Calculated properties

nonpolar o-phase (Pbcn) HfO2 (010) film with 5 layers of metal ions and vacuum on both sides, indexed with a = 4.9 Å, b = 5.7 Å, c = 5.2 Å, no adsorbates / r2SCAN+rVV10 (remark: not checked against measurements) / ECoN in cation layer 1 from the surface (mean of both sides) 4.8 / ECoN in cation layer 2 from the surface (mean of both sides) 5.8 / ECoN in cation layer 3 from the surface (mean of both sides) 5.9
free-standing (001) slab of tetragonal (P42/nmc) Hf0.5Zr0.5O2 with 8 cation layers, indices based on a 3.6 × 3.6 × 5.2 Å unit cell, layered Hf/Zr ordering, bare surfaces / r2SCAN+rVV10 (remark: not checked against measurements) / ECoN in cation layer 1 from the surface (mean of both sides) 4.7 / ECoN in cation layer 2 from the surface (mean of both sides) 5.8 / ECoN in cation layer 3 from the surface (mean of both sides) 6.3 / ECoN in cation layer 4 from the surface (mean of both sides) 6.5
a free-standing (100) film of 5 cation layers cut from non-polar orthorhombic (Pbcn) ZrO2, indexed on a 5.0 × 5.6 × 5.2 Å cell, bare / r2SCAN+rVV10 (remark: not checked against measurements; the Pbcn crystal isn't quite a minimum; it may have no barrier to the lower form; only metastable) / ECoN in cation layer 1 from the surface (mean of both sides) 4.7 / ECoN in cation layer 2 from the surface (mean of both sides) 6.2 / ECoN in cation layer 3 from the surface (mean of both sides) 5.9